Calculations on Al-site Ca neighboring Al-site Hf in wurtzite aluminum nitride (charge -1, spin 1/2, about C1 symmetry, nucleus: Al with 4 N at 1.80 to 1.91 Å, 5.44 Å from the atom with the most spin) with PBEsol on HSE06 geometries (remark: the isotropic part lacks core polarization) yield a ²⁷Al isotropic hyperfine coupling constant of 36.7 MHz and an axial part b of the aluminum-27 hyperfine interaction (A∥ = A_iso + 2b) of 0.96 MHz.